crystal, case, theory, result
intermediate in the aqueous cleavage of the Ti-N bond of Ti(OOH)(OH)2-NHTi(OH)3 (a cluster model of titanium nitride in peroxide) by HF with H3O⁺, "3 further explicit waters, etchant at 1 mol/L, its parts already together, a path on which the metal first binds the new group; at this point: with the bond whole and a new group other than water on the metal", ωB97M-V/SMD//B3LYP-D4, Wiberg bond index (WBI) for the Ti-N bond to the departing group 0.37; net atomic charge of the titanium centre from intrinsic atomic orbitals 1.50 e; leaving N atom charge (IAO) -0.92 e; new-bond Ti–F Wiberg index 0.72
first transition state in the aqueous cleavage of the Ti-N bond of Ti(OOH)(OH)2-NHTi(OH)3 (a cluster model of titanium nitride in peroxide) by F⁻, "3 further explicit waters, etchant at 1 mol/L, a path on which the metal first binds the new group; at this point: Ti-F forms", ωB97M-V/SMD//B3LYP-D4, Wiberg bond index (WBI) for the Ti-N bond to the departing group 0.40; net atomic charge of the titanium centre from intrinsic atomic orbitals 1.36 e; leaving N atom charge (IAO) -0.97 e; Wiberg bond index of the forming Ti–F bond 0.07
first transition state in the aqueous cleavage of the Ti-N bond of Ti(OH)3-NHTi(OH)3 (a cluster model of the oxidised surface of a nitride of Ti) by Cl⁻, "3 further explicit waters, etchant at 1 mol/L, a path on which the metal first binds the new group; at this point: Ti-Cl forms", ωB97M-V/SMD//B3LYP-D4, Wiberg bond index (WBI) for the Ti-N bond to the departing group 0.91; net atomic charge of the titanium centre from intrinsic atomic orbitals 1.46 e; leaving N atom charge (IAO) -0.97 e; Wiberg bond index of the forming Ti–Cl bond 0.05
second transition state in the aqueous cleavage of the Ti-N bond of Ti(NH2)3-NHTi(NH2)3 (a cluster model of a nitrogen-rich nitride of Ti) by HF, "3 further explicit waters, etchant at 1 mol/L, a path on which the metal first binds the new group; at this point: Ti-N breaks", ωB97M-V/SMD//B3LYP-D4, Wiberg bond index (WBI) for the Ti-N bond to the departing group 0.04; net atomic charge of the titanium centre from intrinsic atomic orbitals 1.32 e; leaving N atom charge (IAO) -0.94 e